Simulation summary

At the ωB97M-V/SMD//B3LYP-D4 level, the intermediate in the aqueous cleavage of the Si-Br bond of Si(SiH3)3-Br (a cluster model of silicon after a halogen's etch) by HF (4 further explicit waters, etchant at 1 mol/L, associative path; at this point: adduct) shows a Wiberg index of the scissile Si–Br bond to the leaving group of 0.27, an IAO charge on the central Si atom of 0.42 e, an IAO atomic charge on the departing Br atom of -0.68 e and a WBI of the newly formed Si–F bond of 0.44.